First-principles data

At the r2SCAN+rVV10 level, RbTlCeCl6 in P-31c shows a rubidium 4p occupation number per atom of 6.0, a mean energy of the filled rubidium 4p states measured from the valence band edge of -8.89 eV, a thallium 6s occupation number per atom of 1.9, a mean energy of the filled thallium 6s states measured from the valence band edge of -2.79 eV, a thallium 6p occupation number per atom of 0.7 and a cerium 5d occupation number per atom of 2.0.
At the DFT-r2SCAN level, Hf3NiAu2Zn3 in P-62m shows a zinc 3d occupation number per atom of 9.9 and an occupied Zn 3d band center relative to the Fermi level of -7.27 eV.
According to DFT-r2SCAN, monoclinic Cu<sub>2</sub>ZrSn<sub>2</sub>S<sub>5</sub> in C2/m, no. 12 has a sulfur 3p occupation number per atom of 4.7 and a mean energy of the filled sulfur 3p states measured from the valence band edge of -3.90 eV.
At the DFT-r2SCAN level, α-NaFeO2-type SrHfN2 in R-3m shows a hafnium 5d occupation number per atom of 2.0, a mean energy of the filled hafnium 5d states measured from the valence band edge of -2.77 eV, a nitrogen 2p occupation number per atom of 4.4 and a mean energy of the filled nitrogen 2p states measured from the valence band edge of -2.17 eV.
According to r2SCAN+rVV10, monoclinic C<sub>16</sub>H<sub>14</sub>BrNO<sub>4</sub> in P2<sub>1</sub>, no. 4 has a carbon 2p occupation number per atom of 2.7, a mean energy of the filled carbon 2p states measured from the valence band edge of -5.08 eV, a hydrogen 1s occupation number per atom of 0.7, a mean energy of the filled hydrogen 1s states measured from the valence band edge of -5.62 eV, an oxygen 2p occupation number per atom of 4.5 and a mean energy of the filled oxygen 2p states measured from the valence band edge of -3.75 eV.
At the r2SCAN+rVV10 level, tetragonal Sr<sub>2</sub>Pd<sub>4</sub>AuBi<sub>3</sub> in P-4m2, no. 115 shows a palladium 4d occupation number per atom of 9.4, an occupied Pd 4d band center relative to the Fermi level of -2.98 eV, a gold 5d occupation number per atom of 9.8, an occupied Au 5d band center relative to the Fermi level of -4.14 eV, a bismuth 6s occupation number per atom of 1.7 and an occupied Bi 6s band center relative to the Fermi level of -11.40 eV.
According to r2SCAN+rVV10, tetragonal BaAgZnSb<sub>2</sub> in I-4m2, no. 119 has an antimony 5s occupation number per atom of 1.8, an occupied Sb 5s band center relative to the Fermi level of -9.34 eV, an antimony 5p occupation number per atom of 4.4 and an occupied Sb 5p band center relative to the Fermi level of -2.61 eV.
At the DFT-r2SCAN level, Ca3Mn2Cu2Sb4 in P-3m1 shows a manganese 3d occupation number per atom of 5.4, an occupied Mn 3d band center relative to the Fermi level of -4.07 eV, a copper 3d occupation number per atom of 9.8, an occupied Cu 3d band center relative to the Fermi level of -3.42 eV, an antimony 5s occupation number per atom of 1.7 and an occupied Sb 5s band center relative to the Fermi level of -10.12 eV.
According to DFT-r2SCAN, orthorhombic RbNbB<sub>2</sub>O<sub>6</sub> in Pmn2<sub>1</sub>, no. 31 has a rubidium 4p occupation number per atom of 6.0, a mean energy of the filled rubidium 4p states measured from the valence band edge of -8.67 eV, a niobium 4d occupation number per atom of 2.6, a mean energy of the filled niobium 4d states measured from the valence band edge of -3.51 eV, a boron 2p occupation number per atom of 1.0 and a mean energy of the filled boron 2p states measured from the valence band edge of -4.46 eV.
According to DFT-r2SCAN, hexagonal LaMgNi<sub>2</sub> in P6<sub>3</sub>/mmc, no. 194 has a lanthanum 5d occupation number per atom of 2.6, an occupied La 5d band center relative to the Fermi level of -2.06 eV, a lanthanum 4f occupation number per atom of 0.2, an occupied La 4f band center relative to the Fermi level of -1.51 eV, a nickel 3d occupation number per atom of 9.0 and an occupied Ni 3d band center relative to the Fermi level of -1.56 eV.
At the r2SCAN+U level, Li11Co2O8 in Pmm2 shows a cobalt 3d occupation number per atom of 7.1, a mean energy of the filled cobalt 3d states measured from the valence band edge of -3.75 eV, an oxygen 2p occupation number per atom of 5.4 and a mean energy of the filled oxygen 2p states measured from the valence band edge of -2.84 eV.
According to DFT-r2SCAN, ErNi2Si2 in I4/mmm has an erbium 5d occupation number per atom of 2.3, an occupied Er 5d band center relative to the Fermi level of -3.05 eV, a nickel 3d occupation number per atom of 8.9, an occupied Ni 3d band center relative to the Fermi level of -2.40 eV, a silicon 3p occupation number per atom of 3.1 and an occupied Si 3p band center relative to the Fermi level of -3.77 eV.
According to DFT-r2SCAN, MgPdAgZn in F-43m has a palladium 4d occupation number per atom of 9.6, an occupied Pd 4d band center relative to the Fermi level of -3.10 eV, a silver 4d occupation number per atom of 9.9, an occupied Ag 4d band center relative to the Fermi level of -5.50 eV, a zinc 3d occupation number per atom of 10 and an occupied Zn 3d band center relative to the Fermi level of -7.51 eV.
According to r2SCAN+rVV10, orthorhombic C<sub>3</sub>H<sub>7</sub>MgNO<sub>7</sub> in P2<sub>1</sub>2<sub>1</sub>2<sub>1</sub>, no. 19 has a nitrogen 2p occupation number per atom of 3.6, a mean energy of the filled nitrogen 2p states measured from the valence band edge of -7.36 eV, a hydrogen 1s occupation number per atom of 0.6, a mean energy of the filled hydrogen 1s states measured from the valence band edge of -5.91 eV, a carbon 2p occupation number per atom of 1.9 and a mean energy of the filled carbon 2p states measured from the valence band edge of -5.63 eV.
At the r2SCAN+rVV10 level, Nb2Se3 in C2/m shows a niobium 4d occupation number per atom of 4.2, an occupied Nb 4d band center relative to the Fermi level of -2.75 eV, a selenium 4p occupation number per atom of 4.3 and an occupied Se 4p band center relative to the Fermi level of -3.55 eV.
At the DFT-r2SCAN level, tetragonal MnIr<sub>2</sub>Pt in P4/mmm, no. 123 shows a manganese 3d occupation number per atom of 5.5, an occupied Mn 3d band center relative to the Fermi level of -2.84 eV, an iridium 5d occupation number per atom of 8.0, an occupied Ir 5d band center relative to the Fermi level of -3.22 eV, a platinum 5d occupation number per atom of 8.8 and an occupied Pt 5d band center relative to the Fermi level of -4.16 eV.
According to r2SCAN+U, monoclinic Ba<sub>6</sub>Co<sub>6</sub>O<sub>16</sub>F in Cm, no. 8 has a fluorine 2p occupation number per atom of 5.8 and a mean energy of the filled fluorine 2p states measured from the valence band edge of -3.32 eV.
According to DFT-r2SCAN, orthorhombic Ga<sub>2</sub>GeO<sub>4</sub>F<sub>2</sub> in Pnma, no. 62 has a gallium 4s occupation number per atom of 0.5, a mean energy of the filled gallium 4s states measured from the valence band edge of -6.00 eV, a gallium 4p occupation number per atom of 0.7, a mean energy of the filled gallium 4p states measured from the valence band edge of -3.88 eV, a germanium 4s occupation number per atom of 0.6 and a mean energy of the filled germanium 4s states measured from the valence band edge of -7.12 eV.
According to r2SCAN+rVV10, trigonal InCrTe<sub>2</sub> in P-3m1, no. 164 has an indium 5s occupation number per atom of 1.8, an occupied In 5s band center relative to the Fermi level of -4.03 eV, an indium 5p occupation number per atom of 1.2, a chromium 3d occupation number per atom of 4.8, an occupied Cr 3d band center relative to the Fermi level of -2.46 eV and a tellurium 5s occupation number per atom of 1.8.
At the r2SCAN+rVV10 level, tetragonal Sr<sub>2</sub>Eu<sub>2</sub>SbAsO in I4mm, no. 107 shows an antimony 5p occupation number per atom of 4.4, an occupied Sb 5p band center relative to the Fermi level of -2.59 eV, an arsenic 4s occupation number per atom of 1.6, an occupied As 4s band center relative to the Fermi level of -10.66 eV, an arsenic 4p occupation number per atom of 4.4 and an occupied As 4p band center relative to the Fermi level of -2.60 eV.
According to DFT-r2SCAN, monoclinic SrPd<sub>2</sub>Sn<sub>3</sub> in C2/m, no. 12 has a palladium 4d occupation number per atom of 9.4, an occupied Pd 4d band center relative to the Fermi level of -3.34 eV, a tin 5s occupation number per atom of 1.5, an occupied Sn 5s band center relative to the Fermi level of -7.41 eV, a tin 5p occupation number per atom of 2.8 and an occupied Sn 5p band center relative to the Fermi level of -3.16 eV.
According to r2SCAN+rVV10, monoclinic CsYTiSe<sub>4</sub> in P2<sub>1</sub>/m, no. 11 has a cesium 5p occupation number per atom of 6.0, a mean energy of the filled cesium 5p states measured from the valence band edge of -7.83 eV, an yttrium 4d occupation number per atom of 1.7, a titanium 3d occupation number per atom of 2.7, a mean energy of the filled titanium 3d states measured from the valence band edge of -1.86 eV and a selenium 4p occupation number per atom of 4.7.
At the DFT-r2SCAN level, monoclinic ordered MgAuSb<sub>0.5</sub>As<sub>0.5</sub> in Pm, no. 6 shows an arsenic 4s occupation number per atom of 1.9, an occupied As 4s band center relative to the Fermi level of -11.67 eV, an arsenic 4p occupation number per atom of 4.2 and an occupied As 4p band center relative to the Fermi level of -3.92 eV.
At the DFT-r2SCAN level, monoclinic ordered Rb<sub>0.5</sub>K<sub>0.5</sub>ReO<sub>4</sub> in C2/m, no. 12 shows a rubidium 4p occupation number per atom of 6.0, a mean energy of the filled rubidium 4p states measured from the valence band edge of -7.69 eV, a potassium 3p occupation number per atom of 6.0, a mean energy of the filled potassium 3p states measured from the valence band edge of -10.19 eV, a rhenium 5d occupation number per atom of 3.9 and a mean energy of the filled rhenium 5d states measured from the valence band edge of -3.80 eV.
At the DFT-r2SCAN level, Hf2PtCu3 in P4mm shows a hafnium 5d occupation number per atom of 3.2, an occupied Hf 5d band center relative to the Fermi level of -2.99 eV, a platinum 5d occupation number per atom of 8.9, an occupied Pt 5d band center relative to the Fermi level of -4.00 eV, a copper 3d occupation number per atom of 9.7 and an occupied Cu 3d band center relative to the Fermi level of -3.62 eV.
According to DFT-r2SCAN, YPtAl4Ge2 in R-3m has a germanium 4s occupation number per atom of 1.3, an occupied Ge 4s band center relative to the Fermi level of -9.06 eV, a germanium 4p occupation number per atom of 3.2 and an occupied Ge 4p band center relative to the Fermi level of -3.01 eV.
According to DFT-r2SCAN, cubic FeIr<sub>3</sub> in Pm-3m, no. 221 has an iron 3d occupation number per atom of 6.5, an occupied Fe 3d band center relative to the Fermi level of -3.63 eV, an iridium 5d occupation number per atom of 7.9 and an occupied Ir 5d band center relative to the Fermi level of -3.54 eV.
At the r2SCAN+U level, rhombohedral CaMnO<sub>2</sub> in R-3m, no. 166 shows a manganese 3d occupation number per atom of 5.2, a mean energy of the filled manganese 3d states measured from the valence band edge of -2.54 eV, an oxygen 2p occupation number per atom of 5.3 and a mean energy of the filled oxygen 2p states measured from the valence band edge of -2.95 eV.
According to r2SCAN+rVV10, triclinic C<sub>11</sub>H<sub>7</sub>ClO<sub>3</sub> in P-1, no. 2 has a chlorine 3p occupation number per atom of 5.1 and a mean energy of the filled chlorine 3p states measured from the valence band edge of -2.88 eV.
According to DFT-r2SCAN, tetragonal Sr<sub>6</sub>AgAl in I4/mmm, no. 139 has a silver 4d occupation number per atom of 9.9, an occupied Ag 4d band center relative to the Fermi level of -4.59 eV, an aluminum 3p occupation number per atom of 3.3 and an occupied Al 3p band center relative to the Fermi level of -0.88 eV.
According to DFT-r2SCAN, Y16Mg3Pd4Al in R3m has an yttrium 4d occupation number per atom of 2.1, an occupied Y 4d band center relative to the Fermi level of -1.28 eV, a palladium 4d occupation number per atom of 9.2, an occupied Pd 4d band center relative to the Fermi level of -3.75 eV, an aluminum 3p occupation number per atom of 2.9 and an occupied Al 3p band center relative to the Fermi level of -1.74 eV.
At the DFT-r2SCAN level, BaTiGe3O9 in P-6c2 shows a germanium 4p occupation number per atom of 1.0, a mean energy of the filled germanium 4p states measured from the valence band edge of -3.98 eV, an oxygen 2p occupation number per atom of 5.0 and a mean energy of the filled oxygen 2p states measured from the valence band edge of -2.18 eV.